Calculated properties

compound & symmetry & functional & volume [Å^3/atom] \\
\hline
NbP & P6$_3$/mmc, no. 194 & r2SCAN+rVV10 & 16 \\